Simulation summary

formula & symmetry & method & remark & net magnetic moment [μB/atom] \\
\hline
K5Co7O12 & P1 & r2SCAN+U & - & 0.1 \\
Al$_2$RuVO$_6$ & R32 & r2SCAN+U & the magnetic order is undecided & 0.1 \\
HgCd4S5 & I-4 & r2SCAN+rVV10 & - & 0.0 \\
ZnGaCN$_{3}$ & P6$_{3}$mc & r2SCAN+rVV10 & - & 0.0 \\
α-LiAlH4 & P21/c & r2SCANh & - & 0.0 \\
ZnPd$_{2}$Ni & Fm-3m & r2SCAN & - & 0.0 \\
Ca3MoO5 & P3 & r2SCAN & - & 0.0 \\
Nb$_{4}$RuBa$_{3}$LiO$_{15}$ & Cm & r2SCAN & - & 0.0 \\
Ta$_{2}$MnMgSe$_{6}$ & P-1 & r2SCAN+rVV10 & - & 0.1 \\
Ca2Ge2O6(O2) & P-1 & r2SCAN & - & 0.0 \\
HfSc$_{2}$N & C2/m & r2SCAN & the magnetic order is undecided & 0.1 \\
Mn$_{2}$CaGeN$_{4}$ & Cmmm & r2SCAN & - & 0.0 \\
IrMg$_{2}$O$_{4}$ & I4/mmm & r2SCAN & the magnetic order is undecided & 0.1 \\
Al$_{7}$In$_{5}$O$_{18}$ & Cm & HSE06 & - & 0.0 \\
SrSb$_{2}$Te$_{4}$ & Cmcm & r2SCAN & - & 0.0 \\
CrAgAl2 & P4mm & r2SCAN & - & 0.0 \\
W$_{2}$CuO$_{6}$ & Amm2 & r2SCAN & - & 0.0 \\
Sc$_{2}$MnNiO$_{6}$ & R3 & r2SCAN+U & the magnetic order is undecided & 0.1 \\
FeBiSr$_{2}$O$_{6}$ & P2$_{1}$/m & r2SCAN+U & - & 0.0 \\
WVCr$_{4}$S$_{12}$ & Amm2 & r2SCAN & - & 0.1 \\
BaLaNbO5 & P21/c & r2SCAN+rVV10 & - & 0.0 \\
SrMgIn2O5 & Pnma & r2SCAN & - & 0.0 \\
KV2I6 & C2/m & r2SCAN+U+rVV10 & the magnetic order is undecided & 0.6 \\
YCoGaTe5 & P3m1 & r2SCAN+rVV10 & - & 0.0 \\